Computed values

hydroxylated α-cristobalite SiO2(101) (single silanols, 4.9 OH/nm²), O atom (in C4H13N2OSi; bonded to H and Si; accepting an H bond from O, donating an H bond to O) of the adsorbed product of the step O-SiH(NMe2)2* + H2O2 → O-Si(NMe2)2(OH)* + H2O (earlier: SiH(NMe2)3 binds at O-H and loses NMe2 as HNMe2), surface coverage 0.61 nm⁻²
functional: HSE06 ΔSCF on r2SCAN+rVV10 geometries
remark: its lab check passed, but had no case like this; the product may have lower forms
O 1s binding energy (referenced to the vacuum level of the adsorbate-free surface, calibrated to one measured line): 538.51 eV
EB(O 1s) − EB(substrate O 1s): 0.56 eV